Computed values

Task: estimate the r²SCAN with spin–orbit coupling result for valence-band holes in Ga1 S6 Y3 (Cmc2_1).
Answer: highest power factor over relaxation time (300 K) 9.6 ×10¹⁰ W/(m K² s), highest power factor over relaxation time (600 K) 27 ×10¹⁰ W/(m K² s) and highest power factor over relaxation time (900 K) 38 ×10¹⁰ W/(m K² s)